Computed values

Q: What does r²SCAN-D4//ωB97X-D3(BJ) give for the gas-phase dissociative electron attachment e⁻ + SnCl3(OiPr) → SnCl2(OiPr) + Cl⁻ (remark: not checked against measurements)?
A: The Eth (thermochemical, 0 K) is -0.08 eV.

Q: What does PBEsol + Boltzmann transport give for CsCl-type ScAl(110) with one adsorbed H atom per cell (128 Å² surface cell) (remark: the same calculation in r2SCAN missed its lab check on pure metals; the bare face reconstructs in this cell)?
A: The 1 − p, with p the Fuchs specularity parameter (0 for specular reflection) is 0.135, the surface-scattering contribution to the resistivity–thickness product per surface, thick-film limit, averaged over current directions is 5.12 μΩ cm nm, the dρ/d(1/t) per surface in the thick-film limit, J ∥ [001] is 4.02 μΩ cm nm, the dρ/d(1/t) per surface in the thick-film limit, J ∥ [1-10] is 6.16 μΩ cm nm, the diffuse scattering cross-section per defect, σ_diff is 11.5 Å² and the increase in ρt over the clean surface, normalized to 1 defect per nm² is 4.37 μΩ cm nm.